Relaxed structures from a DFT study of an O vacancy near the interface of SiO2 on the polar faces of Al0.25Ga0.75N

They can include metastable forms and reference structures, such as a clean host or a free molecule. Learned potentials proposed many of the starting structures, and made any amorphous part.

A periodic cell (Al20Ga59H6N75O72Si33, charge +1, net moment 1 μB), relaxed in r2SCAN:
265
Lattice="11.4786 0 0 -0.4415 11.4701 0 0.8757 -0.6175 24.9292" pbc="T T T"
N 2.284 8.83 0.391
N 8.528 7.199 0.49
N 4.617 11.049 0.576
N 9.424 4.165 0.673
N 6.26 4.908 0.718
N 3.324 5.758 0.693
N 0.169 6.456 0.701
N 5.44 7.917 0.715
N 7.236 1.904 0.837
N 1.052 3.41 0.833
N 10.767 9.588 0.84
N 7.797 10.333 0.824
N 1.889 0.429 0.857
N 10.383 1.14 0.912
N 4.161 2.711 0.946
Ga 4.083 9.299 1.216
Ga 6.796 0.087 1.339
Ga 3.753 0.859 1.316
Ga 11.168 4.71 1.341
Ga 8.059 5.417 1.255
Ga 1.904 7.055 1.279
Ga 10.317 7.736 1.254
Ga 7.264 8.53 1.328
Al 1.059 10.083 1.292
Ga 9.024 2.398 1.399
Ga 2.802 3.969 1.418
Al 5.053 6.166 1.411
Al 9.494 10.871 1.439
Al 0.598 1.667 1.46
Ga 5.939 3.18 1.488
N 8.049 5.46 3.233
N 1.987 7.022 3.246
N 10.29 7.734 3.217
N 4.114 9.228 3.207
N 1.117 9.993 3.194
N 6.784 0.095 3.284
N 3.74 0.864 3.277
N 0.638 1.655 3.316
N 8.986 2.413 3.337
N 2.823 4.013 3.339
N 11.184 4.7 3.278
N 5.022 6.219 3.285
N 7.174 8.493 3.259
N 9.456 10.806 3.305
N 5.929 3.217 3.396
Ga 1.962 0.341 3.885
Ga 10.336 1.134 3.938
Ga 4.141 2.665 3.944
Ga 9.406 4.215 3.928
Al 6.34 4.979 3.935
Al 3.274 5.756 3.919
Ga 0.174 6.489 3.888
Ga 8.532 7.229 3.906
Al 5.437 7.997 3.874
Al 2.393 8.77 3.891
Ga 10.794 9.516 3.875
Ga 7.674 10.289 3.926
Ga 4.586 11.029 3.919
Ga 7.224 1.88 3.968
Ga 1.044 3.446 3.95
N 1.951 0.348 5.821
N 6.341 4.98 5.82
N 3.244 5.764 5.81
N 0.2 6.459 5.85
N 8.538 7.253 5.85
N 5.427 8.034 5.777
N 2.417 8.745 5.808
N 10.789 9.522 5.814
N 10.332 1.121 5.864
N 7.203 1.844 5.897
N 4.128 2.659 5.876
N 1.01 3.453 5.874
N 9.456 4.221 5.869
N 7.635 10.317 5.873
N 4.611 11.014 5.878
Al 1.94 6.99 6.432
Al 6.777 0.094 6.491
Ga 3.713 0.849 6.484
Ga 0.63 1.63 6.482
Ga 8.993 2.404 6.465
Ga 5.911 3.192 6.498
Ga 2.794 3.966 6.466
Al 11.197 4.703 6.462
Ga 8.095 5.469 6.529
Ga 5.024 6.253 6.513
Ga 10.318 7.752 6.472
Ga 7.189 8.513 6.507
Al 4.154 9.262 6.46
Ga 1.07 10.04 6.468
Ga 9.445 10.789 6.46
N 11.197 4.673 8.342
N 1.942 6.965 8.326
N 6.773 0.11 8.383
N 3.686 0.891 8.433
N 0.664 1.581 8.42
N 8.99 2.388 8.38
N 5.878 3.23 8.446
N 2.824 3.923 8.395
N 10.293 7.775 8.414
N 4.191 9.236 8.368
N 1.082 10.1 8.427
N 9.453 10.771 8.39
N 8.049 5.447 8.475
N 5.073 6.25 8.501
N 7.147 8.484 8.466
Ga 2.393 8.762 8.93
Ga 10.323 1.106 8.986
Ga 7.221 1.911 9.035
Al 4.129 2.679 8.952
Ga 1.044 3.395 9.049
Ga 9.431 4.168 9.031
Ga 3.285 5.69 9.044
Ga 0.133 6.467 8.958
Ga 7.672 10.286 9.014
Ga 4.573 11.047 9.039
Al 1.973 0.375 9.062
Al 6.333 4.954 9.144
Ga 8.53 7.244 9.116
Ga 10.793 9.542 9.09
Al 5.435 8.012 9.161
N 4.098 2.729 10.786
N 10.313 1.119 10.886
N 9.445 4.103 10.938
N 0.167 6.488 10.88
N 2.373 8.688 10.862
N 7.706 10.289 10.929
N 2.007 0.392 11.011
N 7.266 1.913 10.983
N 1.004 3.309 10.992
N 3.214 5.723 11.025
N 4.543 11.022 11.021
N 6.326 4.931 11.103
N 8.55 7.242 11.055
N 10.841 9.579 11.087
Al 1.888 6.955 11.209
N 5.355 8.076 11.15
Ga 6.804 0.11 11.533
Ga 3.823 1.005 11.535
Ga 11.209 4.671 11.536
Al 0.562 1.538 11.576
Al 9.032 2.368 11.568
Ga 5.831 3.08 11.586
Ga 1.193 10.054 11.59
Ga 9.445 10.831 11.555
Ga 2.76 3.892 11.662
Ga 8.171 5.405 11.672
Ga 7.23 8.536 11.694
Al 3.957 9.335 11.667
Ga 4.985 6.213 11.813
Ga 10.343 7.74 11.759
O 5.071 1.936 13.027
O 2.688 9.739 13.116
O 11.717 0.942 13.189
H 2.81 3.786 13.179
O 6.94 -0.083 13.303
O 9.313 2.121 13.259
O 11.387 5.127 13.278
H 10.548 7.852 13.273
O 8.689 5.237 13.389
O 7.532 8.898 13.464
O 4.985 6.023 13.638
O 9.089 11.023 13.739
Si 10.298 1.067 13.968
Si 7.503 10.392 14.049
Si 10.079 5.217 14.203
Si 5.195 2.227 14.644
O 3.248 7.664 14.625
Si 2.996 9.251 14.687
O 6.37 3.371 14.772
O 4.394 9.994 14.939
Si 4.129 6.332 14.97
O 3.711 2.669 15.115
O 10.144 3.98 15.237
O 2.995 5.194 15.249
O 10.084 6.53 15.191
O 10.618 1.433 15.507
O 5.59 0.976 15.578
O 6.925 10.454 15.571
O 1.141 3.212 15.687
Si 2.682 3.705 15.806
O 1.858 9.529 15.804
O 7.738 5.552 15.903
Si 5.375 10.878 15.873
Si 11.056 2.929 16.023
Si 7.108 4.035 16.068
O 5.025 6.559 16.346
Si 8.927 6.636 16.297
O 8.603 8.232 16.53
O 10.879 9.642 16.644
O 8.12 2.969 16.747
O 5.908 4.236 17.145
Si 0.931 9.364 17.139
O 2.997 3.707 17.372
Si 9.436 9.362 17.355
O 4.903 10.517 17.372
O 10.609 3.029 17.591
Si 5.566 5.729 17.67
O 8.57 10.707 17.654
O 9.444 6.153 17.76
O 1.024 7.89 17.863
Si 9.052 2.93 18.084
O 1.414 10.484 18.233
O 6.891 6.241 18.514
Si 3.099 4.557 18.717
O 4.357 5.584 18.729
O 8.861 1.555 18.893
O 1.778 5.48 18.893
Si 8.407 5.742 18.935
O 9.851 8.873 18.852
Si 4.915 10.968 18.922
Si 8.444 0.009 18.984
O 4.453 0.839 19.108
O 8.559 4.13 19.077
O 6.871 -0.092 19.224
Si 1.352 7.006 19.204
Si 1.661 -0.439 19.759
O 3.32 3.389 19.804
O 4.438 9.686 19.831
O 2.608 7.732 19.92
O 2.084 1.103 19.998
Si 3.551 1.814 20.057
O 11.577 6.852 20.247
Si 9.93 9.808 20.184
O 11.162 10.841 20.18
O 8.898 6.447 20.31
O 8.632 10.745 20.291
Si 3.228 9.008 20.68
O 2.097 10.154 20.8
Si 10.193 7.098 21.034
O 10.039 8.684 21.324
O 4.33 1.891 21.473
O 5.771 -0.246 22.14
O 3.538 8.468 22.213
Si 5.239 1.196 22.583
O 10.157 6.462 22.573
O 5.469 4.55 23.101
O 2.875 5.251 23.209
O 5.912 8.49 23.179
O 6.365 2.113 23.316
O 11.59 4.258 23.306
O 1.292 7.492 23.319
O 10.225 1.931 23.363
O 8.852 4.135 23.358
O 7.472 6.226 23.404
O 1.553 0.943 23.508
O 8.668 8.326 23.549
Si 2.569 8.432 23.524
Ga 5.958 10.285 23.529
O 7.693 10.832 23.535
O 2.051 9.962 23.597
O 10.313 10.364 23.575
Ga 7.076 3.819 23.692
Ga 1.133 5.702 23.669
Si 9.02 6.76 23.683
O 4.134 0.749 23.753
Si 10.269 3.472 23.786
Ga 11.291 0.594 23.863
Si 4.291 5.256 23.874
Si 6.215 7.143 23.903
Si 2.733 0.018 24.036
Si 8.856 9.855 23.98
H 8.083 1.27 24.741
H 1.917 2.74 24.738
H 11.584 9.032 24.746
H 5.135 2.123 24.862

A periodic cell (Al20Ga59H6N75O72Si33, charge +2), relaxed in r2SCAN:
265
Lattice="11.4786 0 0 -0.4415 11.4701 0 0.8757 -0.6175 24.9292" pbc="T T T"
N 2.323 8.817 0.359
N 8.565 7.079 0.453
N 3.324 5.753 0.646
N 5.568 7.951 0.607
N 4.613 11.065 0.558
N 9.456 4.122 0.712
N 6.286 4.901 0.689
N 0.188 6.437 0.689
N 1.897 0.43 0.828
N 7.247 1.895 0.836
N 1.068 3.396 0.827
N 10.783 9.561 0.815
N 7.816 10.31 0.836
N 10.384 1.11 0.882
N 4.169 2.7 0.939
Ga 10.336 7.709 1.247
Ga 4.138 9.281 1.152
Ga 6.798 0.074 1.341
Ga 3.751 0.845 1.331
Ga 8.088 5.366 1.34
Al 5.093 6.217 1.319
Ga 1.909 7.072 1.272
Al 1.082 10.074 1.267
Al 0.599 1.647 1.448
Ga 9.036 2.35 1.43
Ga 11.204 4.698 1.373
Ga 7.348 8.486 1.353
Al 9.514 10.844 1.437
Ga 5.946 3.165 1.478
Ga 2.81 3.936 1.451
N 5.04 6.223 3.212
N 2.004 7.014 3.222
N 10.306 7.716 3.203
N 4.145 9.211 3.16
N 1.137 9.983 3.168
N 6.8 0.083 3.277
N 3.751 0.855 3.275
N 0.647 1.645 3.301
N 9.003 2.393 3.348
N 2.838 4.005 3.344
N 11.202 4.689 3.29
N 8.065 5.435 3.264
N 7.216 8.471 3.263
N 9.478 10.791 3.297
N 5.942 3.212 3.379
Ga 1.972 0.329 3.886
Al 6.338 4.974 3.932
Al 3.299 5.757 3.902
Ga 0.195 6.481 3.897
Ga 8.561 7.215 3.932
Al 5.46 7.988 3.857
Al 2.421 8.766 3.87
Ga 10.817 9.502 3.873
Ga 7.696 10.28 3.93
Ga 4.601 11.011 3.912
Ga 10.355 1.113 3.953
Ga 7.233 1.869 3.975
Ga 4.16 2.652 3.954
Ga 1.058 3.428 3.965
Ga 9.429 4.189 3.956
N 1.962 0.34 5.815
N 6.347 4.976 5.811
N 3.263 5.761 5.79
N 0.217 6.452 5.846
N 5.443 8.026 5.758
N 2.435 8.74 5.785
N 10.806 9.511 5.806
N 10.347 1.11 5.869
N 7.214 1.839 5.896
N 4.141 2.652 5.874
N 1.023 3.443 5.877
N 9.47 4.21 5.88
N 8.557 7.242 5.859
N 7.651 10.311 5.869
N 4.624 11.005 5.865
Al 1.959 6.987 6.428
Al 6.789 0.086 6.493
Ga 3.724 0.839 6.486
Ga 0.645 1.621 6.496
Ga 9.005 2.392 6.479
Ga 5.923 3.188 6.506
Ga 2.81 3.964 6.469
Al 11.213 4.697 6.475
Ga 8.103 5.459 6.539
Ga 5.036 6.251 6.517
Ga 10.337 7.746 6.485
Ga 7.201 8.507 6.51
Al 4.169 9.253 6.455
Ga 1.087 10.031 6.469
Ga 9.461 10.777 6.469
N 11.208 4.67 8.348
N 1.954 6.963 8.317
N 6.783 0.106 8.38
N 3.695 0.887 8.429
N 0.675 1.578 8.426
N 9 2.383 8.386
N 5.888 3.228 8.446
N 2.833 3.922 8.393
N 10.307 7.772 8.418
N 4.202 9.232 8.36
N 1.094 10.096 8.423
N 9.466 10.765 8.393
N 8.057 5.442 8.478
N 5.083 6.248 8.497
N 7.158 8.481 8.463
Ga 2.405 8.758 8.933
Ga 10.333 1.1 8.997
Ga 7.229 1.907 9.041
Al 4.138 2.676 8.955
Ga 9.441 4.165 9.042
Ga 3.294 5.69 9.048
Ga 0.148 6.464 8.967
Ga 7.683 10.283 9.019
Ga 4.582 11.043 9.041
Al 1.983 0.37 9.071
Ga 1.054 3.393 9.061
Ga 8.541 7.241 9.121
Ga 10.806 9.539 9.102
Al 6.34 4.952 9.152
Al 5.444 8.011 9.163
N 4.103 2.729 10.785
N 10.319 1.118 10.893
N 9.449 4.105 10.947
N 0.177 6.488 10.887
N 2.382 8.687 10.861
N 7.715 10.29 10.931
N 2.013 0.392 11.016
N 7.27 1.914 10.985
N 1.008 3.31 11.001
N 3.221 5.724 11.024
N 4.548 11.024 11.02
N 6.327 4.934 11.108
N 8.557 7.242 11.056
N 5.362 8.079 11.145
N 10.851 9.58 11.094
Al 1.896 6.956 11.22
Ga 6.81 0.11 11.532
Ga 3.828 1.007 11.54
Al 0.567 1.537 11.587
Al 9.036 2.369 11.573
Ga 5.834 3.081 11.591
Ga 11.213 4.673 11.551
Ga 1.203 10.053 11.607
Ga 9.452 10.831 11.568
Ga 2.768 3.893 11.664
Ga 8.173 5.409 11.68
Ga 7.236 8.537 11.697
Al 3.963 9.336 11.666
Ga 4.989 6.22 11.819
Ga 10.35 7.741 11.765
O 5.07 1.951 13.031
O 2.667 9.744 13.113
O 11.715 0.939 13.198
H 2.823 3.797 13.18
O 6.932 -0.083 13.302
O 9.313 2.125 13.263
O 11.37 5.146 13.289
H 10.547 7.857 13.28
O 8.671 5.254 13.401
O 7.532 8.899 13.466
O 4.966 6.079 13.646
O 9.083 11.027 13.741
Si 10.295 1.07 13.975
Si 7.496 10.394 14.049
Si 10.061 5.235 14.215
Si 5.184 2.251 14.647
O 3.217 7.697 14.674
Si 2.965 9.284 14.698
O 6.348 3.405 14.781
O 4.361 10.037 14.938
Si 4.107 6.362 14.982
O 3.697 2.683 15.116
O 10.123 3.993 15.244
O 2.978 5.212 15.231
O 10.062 6.545 15.21
O 10.607 1.443 15.514
O 5.596 1.005 15.579
O 6.907 10.457 15.568
O 1.125 3.228 15.676
Si 2.664 3.725 15.792
O 1.814 9.59 15.8
O 7.717 5.572 15.927
Si 5.363 10.903 15.863
Si 11.042 2.943 16.021
Si 7.086 4.055 16.084
Si 8.905 6.657 16.314
O 5 6.567 16.365
O 8.57 8.25 16.547
O 10.822 9.692 16.651
O 8.102 2.988 16.757
Si 0.878 9.416 17.127
O 5.89 4.248 17.169
O 2.972 3.743 17.36
Si 9.388 9.391 17.369
O 4.891 10.552 17.367
O 10.599 3.05 17.592
Si 5.536 5.738 17.69
O 8.508 10.725 17.674
O 9.417 6.187 17.787
O 0.972 7.934 17.831
Si 9.043 2.951 18.085
O 1.344 10.52 18.248
O 6.86 6.248 18.548
Si 3.043 4.595 18.702
O 4.32 5.597 18.745
Si 5.319 -0.444 18.905
O 8.86 1.582 18.908
O 1.723 5.525 18.867
Si 8.379 5.753 18.949
O 9.809 8.908 18.873
Si 8.397 0.05 18.993
O 4.383 0.88 19.083
O 8.546 4.143 19.09
O 6.821 0 19.234
Si 1.316 7.059 19.166
Si 1.609 -0.424 19.781
O 3.209 3.423 19.796
O 4.417 9.746 19.825
O 2.594 7.771 19.855
O 2.032 1.116 20.038
Si 3.485 1.854 20.032
O 11.554 6.952 20.24
Si 9.864 9.837 20.208
O 11.119 10.841 20.245
O 8.881 6.426 20.349
O 8.572 10.782 20.309
Si 3.208 9.032 20.637
O 2.065 10.162 20.8
Si 10.165 7.143 21.026
O 4.315 1.976 21.427
O 9.908 8.705 21.357
O 5.78 -0.144 22.133
O 3.538 8.462 22.155
Si 5.209 1.289 22.544
O 10.228 6.502 22.575
O 5.423 4.768 23.081
O 2.755 5.052 23.157
O 5.799 8.514 23.192
O 6.325 2.261 23.265
O 11.613 4.232 23.318
O 7.489 6.154 23.301
O 1.354 7.475 23.298
O 10.155 1.937 23.382
O 1.493 0.904 23.488
O 8.991 4.357 23.471
Si 2.618 8.437 23.491
Ga 5.901 10.337 23.508
O 10.246 10.297 23.547
O 8.373 8.287 23.627
O 2.105 9.967 23.577
O 7.654 10.855 23.574
O 4.089 0.843 23.706
Ga 6.974 3.951 23.703
Ga 1.101 5.719 23.667
Si 9.113 6.091 23.651
Ga 11.231 0.54 23.839
Si 6.88 7.586 23.84
Si 10.355 3.435 23.869
Si 4.115 4.986 23.877
Si 2.724 0.036 24.007
Si 8.789 9.834 23.997
H 8.111 1.257 24.741
H 1.928 2.738 24.733
H 11.592 8.997 24.722
H 5.117 2.096 24.855

A periodic cell (Al20Ga59H6N75O72Si33, charge +1, net moment 1 μB), relaxed in r2SCAN:
265
Lattice="11.4786 0 0 -0.4415 11.4701 0 0.8757 -0.6175 24.9292" pbc="T T T"
N 2.338 8.822 0.424
N 8.565 7.07 0.458
N 5.58 7.962 0.634
N 4.617 11.068 0.578
N 9.455 4.117 0.727
N 6.28 4.899 0.714
N 3.346 5.775 0.692
N 0.21 6.422 0.719
N 1.891 0.412 0.837
N 1.075 3.389 0.834
N 10.784 9.547 0.822
N 10.391 1.107 0.893
N 7.247 1.897 0.857
N 4.16 2.697 0.94
N 7.82 10.316 0.858
Ga 10.349 7.687 1.231
Ga 4.144 9.278 1.166
Ga 3.744 0.85 1.323
Ga 8.08 5.359 1.343
Al 5.077 6.221 1.331
Ga 1.953 7.048 1.289
Al 1.088 10.059 1.27
Ga 6.797 0.076 1.351
Al 0.613 1.65 1.441
Ga 9.039 2.347 1.435
Ga 2.828 3.997 1.404
Ga 11.215 4.687 1.38
Ga 7.356 8.483 1.353
Al 9.523 10.839 1.441
Ga 5.933 3.165 1.485
N 5.052 6.228 3.239
N 10.31 7.712 3.205
N 4.151 9.213 3.183
N 1.136 9.981 3.183
N 6.803 0.083 3.293
N 3.75 0.854 3.279
N 0.651 1.644 3.303
N 2.843 4.006 3.338
N 11.204 4.684 3.304
N 8.069 5.432 3.275
N 2.005 7.015 3.258
N 7.223 8.472 3.273
N 9.484 10.79 3.306
N 9.005 2.39 3.359
N 5.942 3.21 3.392
Ga 1.972 0.327 3.88
Ga 10.362 1.113 3.949
Ga 4.151 2.657 3.942
Al 6.34 4.975 3.933
Al 3.303 5.754 3.9
Ga 0.201 6.48 3.893
Ga 8.567 7.213 3.929
Al 5.467 7.989 3.863
Al 2.423 8.764 3.876
Ga 10.821 9.495 3.87
Ga 7.7 10.279 3.928
Ga 4.6 11.012 3.911
Ga 7.232 1.87 3.975
Ga 1.073 3.429 3.953
Ga 9.433 4.188 3.955
N 1.963 0.341 5.818
N 6.351 4.975 5.819
N 3.267 5.759 5.8
N 5.448 8.028 5.77
N 2.437 8.742 5.799
N 10.807 9.509 5.812
N 10.35 1.11 5.873
N 7.217 1.839 5.903
N 4.142 2.651 5.875
N 1.027 3.443 5.877
N 9.472 4.209 5.886
N 0.217 6.45 5.854
N 8.56 7.241 5.864
N 7.654 10.311 5.875
N 4.626 11.007 5.873
Al 1.961 6.986 6.423
Al 6.791 0.087 6.49
Ga 3.726 0.841 6.48
Ga 0.648 1.623 6.489
Ga 9.008 2.392 6.474
Ga 5.922 3.187 6.499
Ga 2.812 3.963 6.462
Al 11.216 4.695 6.468
Ga 8.107 5.459 6.535
Ga 5.039 6.251 6.512
Ga 10.34 7.744 6.48
Ga 7.206 8.507 6.507
Al 4.171 9.256 6.454
Ga 1.089 10.032 6.464
Ga 9.464 10.777 6.463
N 11.21 4.669 8.348
N 1.955 6.963 8.321
N 6.784 0.107 8.383
N 3.696 0.888 8.431
N 0.676 1.579 8.426
N 9.001 2.384 8.387
N 5.888 3.229 8.447
N 2.834 3.922 8.393
N 10.307 7.773 8.42
N 4.204 9.233 8.364
N 1.094 10.097 8.425
N 9.467 10.766 8.394
N 8.059 5.444 8.48
N 5.085 6.249 8.5
N 7.16 8.482 8.466
Al 4.138 2.677 8.949
Ga 2.407 8.76 8.927
Ga 10.335 1.102 8.99
Ga 7.229 1.909 9.035
Ga 9.443 4.166 9.036
Ga 3.297 5.689 9.041
Ga 0.148 6.464 8.959
Ga 7.684 10.284 9.014
Ga 4.582 11.045 9.035
Al 1.983 0.371 9.065
Ga 1.056 3.393 9.055
Al 6.341 4.953 9.146
Ga 8.542 7.242 9.117
Ga 10.808 9.54 9.095
Al 5.447 8.011 9.158
N 4.103 2.73 10.782
N 10.319 1.121 10.89
N 9.45 4.107 10.945
N 0.177 6.49 10.883
N 2.383 8.689 10.859
N 7.715 10.292 10.929
N 2.011 0.394 11.014
N 7.27 1.917 10.983
N 1.009 3.312 10.999
N 3.222 5.725 11.022
N 4.548 11.026 11.021
N 6.328 4.935 11.107
N 8.558 7.245 11.055
N 5.363 8.082 11.146
N 10.852 9.581 11.091
Al 1.898 6.958 11.206
Ga 6.811 0.112 11.527
Ga 3.825 1.008 11.53
Ga 11.214 4.676 11.545
Al 0.567 1.539 11.583
Al 9.036 2.37 11.568
Ga 5.834 3.083 11.586
Ga 1.203 10.054 11.603
Ga 9.454 10.832 11.556
Ga 2.769 3.895 11.66
Ga 8.174 5.41 11.672
Ga 7.237 8.539 11.694
Al 3.963 9.338 11.66
Ga 4.989 6.222 11.812
Ga 10.352 7.742 11.76
O 5.066 1.962 13.033
O 2.653 9.754 13.11
O 11.714 0.944 13.196
H 2.823 3.795 13.177
O 6.935 -0.075 13.298
O 9.31 2.127 13.26
O 11.37 5.151 13.285
H 10.549 7.859 13.275
O 8.671 5.261 13.396
O 7.528 8.905 13.465
O 4.967 6.083 13.642
O 9.082 11.03 13.75
Si 10.293 1.074 13.973
Si 7.494 10.4 14.048
Si 10.06 5.242 14.209
Si 5.182 2.265 14.646
O 3.219 7.707 14.659
Si 2.959 9.293 14.693
O 6.346 3.419 14.775
O 4.354 10.052 14.921
Si 4.104 6.372 14.974
O 3.7 2.698 15.13
O 10.12 3.999 15.235
O 2.973 5.224 15.222
O 10.063 6.552 15.203
O 10.607 1.452 15.511
O 5.599 1.017 15.573
O 6.897 10.461 15.564
O 1.122 3.237 15.669
Si 2.66 3.741 15.796
O 1.818 9.59 15.806
O 7.713 5.587 15.915
Si 5.354 10.913 15.856
Si 11.04 2.953 16.016
Si 7.082 4.072 16.077
Si 8.904 6.669 16.306
O 4.995 6.582 16.356
O 8.574 8.263 16.535
O 10.83 9.696 16.645
O 8.098 3.005 16.748
Si 0.881 9.413 17.135
O 5.883 4.264 17.158
O 2.948 3.775 17.365
Si 9.393 9.403 17.361
O 4.87 10.562 17.354
O 10.595 3.065 17.585
Si 5.529 5.754 17.683
O 8.515 10.742 17.654
O 9.412 6.195 17.776
O 0.966 7.928 17.832
Si 9.038 2.967 18.078
O 1.345 10.516 18.254
O 6.857 6.265 18.529
Si 3.042 4.611 18.719
O 4.316 5.619 18.738
Si 5.309 -0.432 18.895
O 8.857 1.594 18.892
O 1.725 5.54 18.905
Si 8.373 5.769 18.943
O 9.805 8.922 18.864
Si 8.396 0.06 18.975
O 4.381 0.895 19.073
O 8.539 4.158 19.078
O 6.819 0.008 19.197
Si 1.302 7.074 19.189
Si 1.608 -0.407 19.784
O 3.237 3.432 19.795
O 4.407 9.757 19.804
O 2.566 7.811 19.869
O 2.018 1.142 20.002
Si 3.484 1.859 20.04
O 11.527 6.967 20.24
Si 9.859 9.846 20.205
O 11.118 10.846 20.239
O 8.863 6.449 20.334
O 8.569 10.796 20.29
Si 3.208 9.063 20.653
O 2.079 10.21 20.814
Si 10.142 7.15 21.043
O 4.29 1.935 21.441
O 9.891 8.719 21.352
O 5.8 -0.156 22.114
O 3.572 8.5 22.145
Si 5.198 1.259 22.557
O 10.179 6.512 22.572
O 5.399 4.724 23.091
O 5.795 8.541 23.222
O 6.32 2.205 23.289
O 11.54 4.265 23.306
O 2.749 4.642 23.339
O 7.479 6.17 23.315
O 1.474 7.343 23.283
O 10.156 1.927 23.398
O 1.499 0.819 23.461
O 8.953 4.337 23.492
Si 2.704 8.344 23.52
Ga 5.906 10.356 23.522
O 8.099 -0.583 23.606
O 8.35 8.314 23.645
O 2.11 9.867 23.63
O 10.239 10.293 23.559
O 4.096 0.751 23.709
Ga 6.889 3.93 23.729
Ga 1.231 5.587 23.699
Si 9.094 6.058 23.658
Si 4.117 5.306 23.82
Ga 11.237 0.533 23.85
Si 10.329 3.432 23.881
Si 6.866 7.592 23.86
Si 2.722 -0.044 24.007
Si 8.779 9.846 24.019
H 1.971 2.787 24.738
H 11.602 8.995 24.729
H 8.105 1.257 24.762
H 5.116 2.105 24.856
